Simulation summary

We ran r2SCAN on SnO₂ (P6₂22) (remark: doubtful: it includes the strain energy of another functional's geometry) and found that its energy of formation is -1.4 eV per atom. In experiments on SnO2 (tetragonal, P42/mnm), the formation enthalpy is -2.006 eV/atom (298 K).
We ran HSE06@PBE on quartz (SiO₂) (P3₂21) and found that its calculated band gap is 7.7 eV. Measurements on SiO2 (P3221) find a band gap of 9.0 eV (quartz, approximate).
We ran LDA on an atomically thin sheet of InGaSe₂ (Pm) (1 layer) (remark: doubtful: it includes the strain energy of another functional's geometry) and found that its energy of formation is -0.5 eV per atom.
We ran PBEsol on neutral V_Y in YTiGe (P4/nmm) (24-atom cell) and found that its density of states within about 0.4 eV of the Fermi level is 1.117 states/eV per atom.